## monoclinic ZrO2 [P21/c], Ge on Zr's site next to La on Zr's site, charge 0, spin 1/2, about C1 symmetry, nucleus: La with 7 O at 2.24 to 2.52 Å, part of the defect, 4.46 Å from the atom with the most spin
HSE06 results
remark: a lower, rearranged state exists; the isotropic part lacks core polarization
eigenvalue of the ¹³⁹La hyperfine interaction tensor with the smallest absolute value: 40.6 MHz
¹³⁹La A-tensor principal component (intermediate in magnitude): 41.0 MHz
¹³⁹La A-tensor principal component (largest in magnitude): 85.2 MHz

## A-type La2O3, defect pair of a substitutional Y impurity at the La site and a substitutional Al impurity at the La site (YLa–AlLa), charge +1, spin 1/2, about C1 symmetry, nucleus: La with 7 O at 2.33 to 3.17 Å, 3.17 Å from the atom with the most spin
HSE06 results
remark: a lower, rearranged state exists; the isotropic part lacks core polarization
eigenvalue of the ¹³⁹La hyperfine interaction tensor with the smallest absolute value: -4.39 MHz
¹³⁹La A-tensor principal component (intermediate in magnitude): -10.4 MHz
¹³⁹La A-tensor principal component (largest in magnitude): -10.5 MHz